DFT results

According to DFT-PBEsol, the band of the umbrella of CH3 bonded to Si (3 modes per cell) at the reacting site before the step O-SiMe3* + GaMe3 → O-GaMe2* + SiMe4 (earlier: SiMe3(NMe2) binds at O-H and loses NMe2 as HNMe2) on hydroxylated (101) face of α-cristobalite SiO2 with 4.9 OH nm⁻² present as single silanols (1.6 nm² cell) (remark: such values missed their lab check in r2SCAN+rVV10) has an intensity-weighted average harmonic wavenumber of 1216 cm⁻¹.